Simulation summary

Crystal; Space group; System; Theory; Remark; net magnetization [Bohr magnetons per atom]
NiPt2Fe; P4/mmm; biaxial ε∥ = -0.5%, (001) plane; HSE03; -; 1.4
Co2RuGeSi2; P4mm; -; LDA+SOC; -; 0.1
ZnPd2Ni; Fm-3m; -; LAK; -; 0.2
Ag5Co; Cmmm; fixed PtAg5 cell; HSEsol; -; 0.3
FeNb3; C2/m; -; BEEF-vdW; -; 0.1
PdPt2Cr; P4/mmm; -; LDA; -; 0.6
MnGaSn; I4mm; +1.5% biaxial strain in the (001) plane; LDA (VWN); -; 0.0
RhSc4Mg3; P4/mmm; -; PBEsol; doubtful; 0.0